With r2SCAN meta-GGA, we obtain for C on P's site next to S on P's site in zinc-blende InP (space group F-43m) (charge 0, atom: C with 4 In at 2.21 to 2.24 Å, part of the defect) a Bader charge of C (ground state) of -1.15 e.
With r2SCAN on r2SCAN+rVV10 geometries, we obtain for a surface C atom (bonded to H and 3 Si; level with the adsorbate-free surface's top heavy atom) beside reacted EtSH (split into C2H5S (on Si) and H (on C)) on bare 4H-SiC(11-20) (coverage 0.93 per nm²) (remark: other products may be lower) a Bader charge of C (ground state) of -2.11 e and a Bader charge of C (with the core hole, counting its charge) of -2.05 e.